Computed values

Task: estimate the PET-OMat-S (machine-learned potential) result for TiMnCo4Sn2 in P4/nmm (2 + 2 superlattice).
Answer: Voigt–Reuss–Hill shear modulus 81.84 GPa, modulus of elasticity (Hill average) 209.6 GPa, ν_H 0.281, polycrystalline P-wave velocity 5.562 km/s, transverse elastic wave velocity in the polycrystal 3.072 km/s and Θ_D (elastic) 425.0 K

Task: estimate the PET-OMat-S (machine-learned potential) result for CsRbZn2SbP in P-3m1 (2 + 2 superlattice).
Answer: bulk modulus 27 GPa

Task: estimate the PBEsol+U+SOC result for americium(III) oxychloride in P4/nmm, No. 129.
Answer: highest spin moment of any atom 5.678 μB and largest single-atom μ_orb (magnitude) 2.073 μB

Q: What does PET-MAD-S 1.6 (machine-learned potential) give for Mo3W3Ge2 in R32 (1 + 1 superlattice)?
A: The Voigt–Reuss–Hill shear modulus is 122.6 GPa, the modulus of elasticity (Hill average) is 310.2 GPa, the highest phonon frequency at q = 0 for the cell used in the calculation is 251.5 cm-1, the ν_H is 0.266, the polycrystalline P-wave velocity is 5.334 km/s and the transverse elastic wave velocity in the polycrystal is 3.014 km/s.